First-principles data

Crystal  Symmetry  Theory  ħω_p [eV]  √⟨v_F²⟩ [×10⁵ m/s]  ρ·λ [×10⁻¹⁶ Ω m²]  Lowest Drude plasma frequency [eV]  Maximum Drude plasma frequency [eV]  Resistivity × MFP along the best axis [×10⁻¹⁶ Ω m²]
Sr3RhC4  C2/m  DFT (r2SCAN)  2.22  3.49  38.0  1.94  2.46  33.2